single-layer WSe2 supported on Rh(111) was studied in r2SCAN+rVV10, where its work of adhesion W_adh for rigid separation equals 1.30 J m-2, its height of the monolayer above the substrate surface equals 2.38 angstrom, its work function Φ of the contact equals 5.19 eV and its vacuum level shift on adding the 2D layer equals -0.769 eV.
single-layer InSe supported on Ni(111) was studied in r2SCAN+rVV10, where its work of adhesion W_adh for rigid separation equals 1.03 J m-2, its height of the monolayer above the substrate surface equals 2.23 angstrom, its work function Φ of the contact equals 5.04 eV and its vacuum level shift on adding the 2D layer equals -0.512 eV.